rev-vdW-DF2 gives PdPt3S8 (R-3m) an average electron effective mass of 0.35 m₀.
r²SCAN gives Zn3CdSe3Te (Imm2) an average electron effective mass of 0.11 m₀.
r2SCAN+D3(BJ) gives H4Hg2P2BrCl (Pmm2) an average electron effective mass of 0.68 m₀.
r2SCAN-L gives HfSnS2Se2 (P-3m1) an average electron effective mass of 0.45 m₀.
r²SCAN gives Al5GaB2N8 (P3m1) an average electron effective mass of 0.42 m₀.
Experimentally, unstrained SiC (4H, P63mc) has an electron mass of 0.36 m_e (conductivity). rMGGAC gives 4H-carborundum (+2.4% shear, axes [1-100] and [0001]) (remark: doubtful) an average electron effective mass of 0.35 m₀.
rVV10 gives C4H12CuN2O4 (P21/c) (at 0.5 GPa) (remark: doubtful: two programs disagree under rVV10) an average electron effective mass of 4.46 m₀.
LDA predicts that C14H12F4Br2N2 (P21/c) has an average electron effective mass of 1.80 m₀.